PBEsol gives Al1 N2 Sc1 [Pna2_1] (biaxially strained by -1.5% in the (100) plane) a volume of 11.8 Å³ per atom.
MACE-MPA-0 (machine-learned potential) predicts that molybdenum monoarsenide [P6_3/mmc] has a formation energy of -0.20 eV per atom.
PBEsol gives Ta3W2C5 [R-3m] (+1.5% biaxial strain in the (0001) plane) (remark: doubtful) a density of states within about 0.2 eV of the Fermi level of 0.350 states/eV per atom.
SevenNet-l3i5 (machine-learned potential) predicts that Al2 C4 Ta3 Ti3 [P-3m1] has a volume of 13.1 Å³ per atom.
PET-MAD-S 1.6 (machine-learned potential) predicts that NbMoN2 [R-3m] (remark: doubtful: it relaxed to a cell whose proportions differ from the given one's by over 8%) has an elastic constant C11 of 325.9 GPa, an elastic constant C12 of 232.1 GPa, an elastic constant C13 of 234.1 GPa, an elastic constant C33 of 285.3 GPa and an elastic constant C44 of 149.6 GPa.
PBEsol gives As1 Br2 K1 Sr2 [P-6m2] a theoretical smallest direct gap of 0.576 eV.
GW (G0W0 from PBEsol) gives CsBa2PI2 [P-6m2] a theoretical band gap of 2.01 eV.
PBEsol gives O12 Re1 W3 [Cm] (under 5 GPa) a density of states within about 0.4 eV of the Fermi level of 0.116 states/eV per atom.